{"formula": "Pd₁₆Te₁₅Cl", "sg": "P6̄m2, No. 187", "xc": "hybrid DFT (HSE06)", "near-Fermi-level density of states (DOS, window half-width ≈ 0.4 eV) [states/eV per atom]": 0.427}
{"formula": "LaPd2Ge", "sg": "Pnma", "xc": "GAM", "near-Fermi-level density of states (DOS, window half-width ≈ 0.4 eV) [states/eV per atom]": 0.506}
{"formula": "NaCd₁₅O₁₆", "sg": "Im3̄m, No. 229", "xc": "DFT (LDA)", "near-Fermi-level density of states (DOS, window half-width ≈ 0.4 eV) [states/eV per atom]": 0.439}
{"formula": "TiNbS₄", "sg": "P2/m, No. 10", "xc": "r2SCAN+rVV10", "near-Fermi-level density of states (DOS, window half-width ≈ 0.4 eV) [states/eV per atom]": 0.441}
{"formula": "VFe₄Al₃", "sg": "P4/mmm, No. 123", "case": "Cu incorporated on the Fe sublattice (14-fold site), 1-in-16 replacement", "xc": "DFT-PBEsol", "near-Fermi-level density of states (DOS, window half-width ≈ 0.4 eV) [states/eV per atom]": 0.797, "spin polarization ratio near the Fermi energy [%]": -36.60, "largest atomic spin magnetic moment [μ_B]": 0.673}
{"formula": "TiCo", "sg": "Pm3̄m, No. 221", "case": "Ge incorporated on the Co sublattice, 1-in-16 replacement", "xc": "DFT (r2SCAN)", "near-Fermi-level density of states (DOS, window half-width ≈ 0.4 eV) [states/eV per atom]": 0.678, "spin polarization ratio near the Fermi energy [%]": 63.69, "net spin magnetisation per cell [μ_B]": 14.85, "largest atomic spin magnetic moment [μ_B]": 1.378}
{"formula": "La2Ir4InGa3", "sg": "P-4m2", "xc": "WC", "near-Fermi-level density of states (DOS, window half-width ≈ 0.4 eV) [states/eV per atom]": 0.494}
{"formula": "MnB", "sg": "I4₁/amd, No. 141", "xc": "hybrid DFT (HSE06)", "near-Fermi-level density of states (DOS, window half-width ≈ 0.4 eV) [states/eV per atom]": 0.251, "spin polarization ratio near the Fermi energy [%]": -14.40, "largest atomic spin magnetic moment [μ_B]": 2.787}
{"formula": "MgAg₃Zn₃", "sg": "P6₃/m, No. 176", "xc": "DFT-PBEsol", "near-Fermi-level density of states (DOS, window half-width ≈ 0.4 eV) [states/eV per atom]": 0.264}
{"formula": "V2MoB6", "sg": "P6/mmm", "case": "W substituting for V, 1 in 6", "xc": "DFT-PBEsol", "near-Fermi-level density of states (DOS, window half-width ≈ 0.4 eV) [states/eV per atom]": 0.455}
{"formula": "Sn₂S₃Te", "sg": "P1, No. 1", "case": "Se incorporated on the Te sublattice (site 1 of 2), 1-in-4 replacement", "xc": "rVV10", "near-Fermi-level density of states (DOS, window half-width ≈ 0.4 eV) [states/eV per atom]": 0.193}
{"formula": "Mg₂TaPt₃", "sg": "P4/mmm, No. 123", "xc": "WC", "near-Fermi-level density of states (DOS, window half-width ≈ 0.4 eV) [states/eV per atom]": 0.426}
{"formula": "WCr₃", "sg": "Fm3̄m, No. 225", "xc": "BEEF-vdW", "remark": "doubtful", "near-Fermi-level density of states (DOS, window half-width ≈ 0.4 eV) [states/eV per atom]": 0.813}
{"formula": "SrNbO₃", "sg": "R3̄c, No. 167", "xc": "DFT (r2SCAN)", "remark": "doubtful", "near-Fermi-level density of states (DOS, window half-width ≈ 0.4 eV) [states/eV per atom]": 0.297}
{"formula": "Zr2PtPdCu2In2", "sg": "P-4m2", "case": "neutral In vacancy, 32-atom cell", "xc": "DFT (r2SCAN)", "near-Fermi-level density of states (DOS, window half-width ≈ 0.4 eV) [states/eV per atom]": 0.500}
{"formula": "La₂Au₃AgAl₄", "sg": "P4̄m2, No. 115", "case": "neutral antisite Ag on the Au sublattice (5-fold site), 30-site supercell", "xc": "DFT (r2SCAN)", "near-Fermi-level density of states (DOS, window half-width ≈ 0.4 eV) [states/eV per atom]": 0.503}
{"formula": "Sc₄Rh₂PtGa", "sg": "R3̄m, No. 166", "case": "Zn incorporated on the Ga sublattice, 1-in-4 replacement", "xc": "DFT-PBEsol", "near-Fermi-level density of states (DOS, window half-width ≈ 0.4 eV) [states/eV per atom]": 0.561}
{"formula": "TiV5Sb2", "sg": "P-4m2", "case": "Bi substituting for Sb, 1 in 8", "xc": "HSE12s", "near-Fermi-level density of states (DOS, window half-width ≈ 0.4 eV) [states/eV per atom]": 0.597}
{"formula": "Fe₅Co₃B₄", "sg": "Amm2, No. 38", "case": "Mn incorporated on the Fe sublattice (next to 4 B, 5 Co and 6 Fe), 1-in-15 replacement", "xc": "DFT-PBEsol", "near-Fermi-level density of states (DOS, window half-width ≈ 0.4 eV) [states/eV per atom]": 0.859, "spin polarization ratio near the Fermi energy [%]": -18.63, "net spin magnetisation per cell [μ_B]": 33.06, "largest atomic spin magnetic moment [μ_B]": 1.837}
{"formula": "Nb3V2N5", "sg": "P-6m2", "case": "neutral Nb vacancy (site 1 of 2), 40-atom cell", "xc": "mBEEF", "near-Fermi-level density of states (DOS, window half-width ≈ 0.4 eV) [states/eV per atom]": 0.242}
{"formula": "Pd₂In₃", "sg": "P3̄m1, No. 164", "case": "Ag incorporated on the In sublattice (11-fold site), 1-in-27 replacement", "xc": "hybrid DFT (HSE06)", "near-Fermi-level density of states (DOS, window half-width ≈ 0.4 eV) [states/eV per atom]": 0.222}
{"formula": "Hf₂Pt₂Se₃Te₅", "sg": "P1, No. 1", "case": "Fe incorporated on the Pt sublattice (site 2 of 2), 1-in-4 replacement", "xc": "DFT (r2SCAN)", "near-Fermi-level density of states (DOS, window half-width ≈ 0.4 eV) [states/eV per atom]": 0.249, "spin polarization ratio near the Fermi energy [%]": -10.91, "net spin magnetisation per cell [μ_B]": 1.727, "largest atomic spin magnetic moment [μ_B]": 2.145}
{"formula": "Zr₃MoRu₂Si₃", "sg": "Cm, No. 8", "case": "neutral Zr vacancy (site 1 of 2), 27-site supercell", "xc": "MVS", "near-Fermi-level density of states (DOS, window half-width ≈ 0.4 eV) [states/eV per atom]": 0.531}
{"formula": "NpCu₂Ge₂", "sg": "I4/mmm, No. 139", "case": "Mn incorporated on the Cu sublattice, 1-in-10 replacement", "xc": "DFT (r2SCAN)", "remark": "doubtful: the cells may be in different spin or electronic states, so their differences needn't come from the stated change", "near-Fermi-level density of states (DOS, window half-width ≈ 0.4 eV) [states/eV per atom]": 0.374, "spin polarization ratio near the Fermi energy [%]": 14.97}